a free-standing (011) film of 8 cation layers cut from polar orthorhombic (Pca21) Hf0.5Zr0.5O2 (polar axis c, Hf and Zr in alternate planes, with 2 × (F⁻ added on the positive face and O replaced by F on the negative face) per 37 Å² cell) was studied in one-shot HSE06 on r²SCAN+rVV10 orbitals and geometries (remark: not checked against measurements; it may have no barrier to the lower form; only metastable; the k-mesh can miss a band edge), where its ionization potential of the positively poled surface equals 6.87 eV, its IP (P⁻ surface) equals 6.65 eV, its electron affinity (positive polarization face) equals 1.69 eV, its P− surface electron affinity equals 1.46 eV and its theoretical band gap (counting any surface states) equals 5.2 eV.
a Si dangling bond (backed by two Si and one Ge) with added NH2 near the interface of SiO2 on Si0.5Ge0.5(001) strained to Si (d_int = 0.8 Å (in Si0.5Ge0.5, from interface #2)) was studied in HSE06 hybrid DFT (remark: one site in one model; the site was built around H, so may be tight; a lower structure may be missing; its depth differs with its charge; not checked against measurements), where its free-radical NH2 binding energy (positive for binding), total charge 0 unchanged equals 3.43 eV, its E_bind (> 0 for bound) with respect to free NH2•, EF at VBM(Si0.5Ge0.5) equals 3.43 eV, its ΔEb (positive if bound) vs. free •NH2, EF = (E_VBM + E_CBM)/2 of Si0.5Ge0.5 equals 3.43 eV and its ΔEb (positive if bound) relative to a free NH2 radical for EF = E_CBM(Si0.5Ge0.5) equals 3.11 eV.
Within r2SCAN meta-GGA, TiSi2 (P6222) (C40 structure, in shear on (0001) along [-12-10], other stresses relaxed) is found to have a change in volume when sheared to 21% strain of 0.0 % and a change in volume when sheared to 24.5% strain of 0.3 %.
Within harmonic transition-state theory on rev-vdW-DF2, the reaction SiCl4* → SiCl3* + Cl* on Si-terminated tetragonal WSi2(112) precovered with 7.2 N per nm² (1.24 nm² cell) (remark: this method missed its lab check on clean surfaces' barriers; the barrier may be too high, as the path starts above the reactants' lowest state; the saddle has no imaginary mode on a rigid slab; the surface itself rearranges; the layer rearranges into a higher form than its reference, and a lower one may exist) is found to have a log10 γ (reaction probability per gas-phase collision with the surface, no blocking by the layer, 300 °C) of -10.9.